| Crystal | Symmetry | System | Functional | Remark | Result |
|---|---|---|---|---|---|
| SrAl2ZrO6 | P4/mmm | - | MACE-MPA-0 (machine-learned potential) | - | bulk modulus B0 182 GPa |
| GeS | - | nanosheet | r2SCAN | doubtful | average electron effective mass 0.59 m0 |